Computed values

[r2SCAN meta-GGA] FeCsS2O8 (space group P-3, #147), N replacing O (2-fold site), 4.17% N (remark: not the ground state): unit-cell parameter a = 4.938 angstrom, c lattice constant = 8.757 angstrom, d_avg (doped site to nearest atom) = 1.570 angstrom, relative change in volume per atom = 0.232 %
[r2SCAN meta-GGA] Al3GaN2P2 (space group P3m1, #156), (11-20) facet, 8.7 Å film: mean nearest-neighbor separation = 2.030 angstrom, vertical distance between the film's topmost and bottommost nuclei = 8.219 angstrom, minimum nearest-neighbour distance = 1.790 angstrom
[r2SCAN+SOC] Pd4CuSn (space group C2/m), (100) surface, 9.0 Å film (remark: doubtful): DOS within ~0.2 eV of EF = 0.370 states/eV per atom
[DFT (PBEsol)] Ca2Cs2AsSb (space group P4mm, #99): G_VRH = 10.38 GPa, VRH Young's modulus = 26.47 GPa, C11 = 41.00 GPa, C12 = 6.41 GPa, C13 = 12.93 GPa, C33 = 30.34 GPa
[HISS] Fe4Pd4Ni5 intermetallic, thin film exposing the (100) face, about 9 Å thick (on the ordered crystal's own axes) (remark: doubtful: the cells may be in different spin or electronic states, so their differences needn't come from the stated change): DOS within ~0.2 eV of EF = 0.157 states/eV per atom, spin polarization near EF = -12.23 %
[r2SCAN+SOC] WAl12 intermetallic (space group Im-3, #204), Hg replacing Al, 1 in 24: ΔE_sub = 0.73 eV
[r2SCAN meta-GGA] NaCuZr2F11 (space group P-1), neutral Na-on-Zr antisite, 30-atom cell (remark: doubtful): M_tot per cell = 1 μB, largest on-site spin moment = 0.633 μB
[r2SCAN meta-GGA] barium strontium oxide BaSr4O5 (space group C2/m, #12): computed minimum vertical band gap = 3.451 eV
[r2SCAN meta-GGA] scandium gallium aluminum nitride Sc2GaAl3N6 (space group P4mm, #99), Ti replacing Sc (site 1 of 2), 1 in 8: ΔE_sub = 0.57 eV
[WC] sodium strontium copper fluoride NaSrCuF6 (space group P312, #149), neutral Ar interstitial defect, 27-atom cell, from the pure elements (remark: doubtful: it includes the strain energy of another functional's geometry): E_form = 1.31 eV
[r2SCAN meta-GGA] CoRuCu16 (space group C2/m) (remark: doubtful: it includes the strain energy of another functional's geometry): formation energy referenced to the I4/mmm phases of CoCu8 and RuCu8 = -6.306 meV atom⁻¹
[r2SCAN meta-GGA] SrZn2 intermetallic, thin film exposing the (10-11) face, about 14 Å thick, with Ca for the outermost Sr: electron work function = 3.04 eV
[HISS] Co2Au10InSn3 (space group Cm) (remark: doubtful: it includes the strain energy of another functional's geometry): formation energy referenced to the Pm phases of CoAu5In2 and CoAu5Sn2 = -36.51 meV atom⁻¹
[r2SCAN meta-GGA] yttrium boride YB (space group Cmcm, #63), (100) facet, 5.3 Å film: electron work function = 3.70 eV
[DFT (PBEsol)] Y8GeP3S4 (space group R-3m, #166), neutral S vacancy defect (site 1 of 2), 32-atom cell, from the pure elements: E_form = 4.61 eV
[r2SCAN+SOC] LaZr2Ga2 intermetallic (space group I4/mmm, #139): DOS within ~0.4 eV of EF = 1.073 states/eV per atom
[DFT-LDA] YAuBi2 (space group P4/mmm), neutral Y-on-Bi antisite, 32-atom cell, from the pure elements (remark: doubtful: it includes the strain energy of another functional's geometry): E_form = -1.62 eV
[r2SCAN meta-GGA] MnFe8Pd3 intermetallic (space group Pmmm, #47): DOS within ~0.4 eV of EF = 0.669 states/eV per atom, spin polarization near EF = -60.15 %, largest on-site spin moment = 3.750 μB
[r2SCAN meta-GGA] Al4As3Sb (space group Cm), In substituting for Al (site 3 of 6), 1 in 24: ΔE_sub = 0.29 eV
[DFT-LDA] barium silver silicide BaAgSi (space group P63/mmc, #194), (11-20) facet, 10.9 Å film (remark: doubtful: it includes the strain energy of another functional's geometry): specific surface energy = 0.97 J/m^2
[r2SCAN meta-GGA] Cu2YLaO2Te2 (space group P4mm, #99), neutral O vacancy defect, 32-atom cell, from the pure elements: E_form = 6.64 eV
[HSE06 hybrid DFT] barium tin telluride BaSn2Te3 (space group Pmc21, #26), (110) facet, 8.2 Å film: valence band maximum below the vacuum level = 4.65 eV
[r2SCAN meta-GGA] Zn4Al intermetallic (space group R-3m, #166), (0001) facet, 10.9 Å film: mean nearest-neighbor separation = 2.757 angstrom, vertical distance between the film's topmost and bottommost nuclei = 8.968 angstrom, minimum nearest-neighbour distance = 2.757 angstrom
[r2SCAN meta-GGA] Zr2TiN (space group P63/mmc): unit-cell parameter a = 3.203 angstrom, c lattice constant = 15.13 angstrom, density = 6.036 g/cm³, mean nearest-neighbor separation = 2.475 angstrom, minimum nearest-neighbour distance = 2.275 angstrom
[HSE06 hybrid DFT] CaRhBi2 intermetallic (space group P4/nmm, #129), (100) facet, 9.0 Å film (remark: doubtful: it includes the strain energy of another functional's geometry): specific surface energy = 0.46 J/m^2
[DFT (PBEsol)] RuNiAl intermetallic (space group Cmcm, #63), (001) facet, 9.4 Å film: mean nearest-neighbor separation = 2.503 angstrom, vertical distance between the film's topmost and bottommost nuclei = 7.721 angstrom, minimum nearest-neighbour distance = 2.466 angstrom
[PBEsol+U] indium vanadate-V, Ca replacing In, 1 in 4: M_tot per cell = 1 μB, largest on-site spin moment = 0.203 μB
[rVV10] W2Se3Te (space group Pmm2, #25), neutral W vacancy defect (site 4 of 4), 24-atom cell, from the pure elements: E_form = 3.00 eV
[r2SCAN meta-GGA] lanthanum lutetium scandium oxide La2LuScO6 (space group P3m1, #156): enthalpy of formation = -3.64 eV/atom
[r2SCAN+rVV10] Ga3AlAs4 (space group R3m), Si substituting for Al (site 2 of 2), 1 in 6 (remark: doubtful: it includes the strain energy of another functional's geometry): ΔE_sub = 2.14 eV
[DFT (PBEsol)] Y4ZnGa3 intermetallic (space group Imm2, #44), (010) facet, 4.3 Å film: specific surface energy = 1.34 J/m^2
[r2SCAN meta-GGA] dinickel boride (space group I4/mcm, #140), Sb replacing Ni, 1 in 16: ΔE_sub = 2.73 eV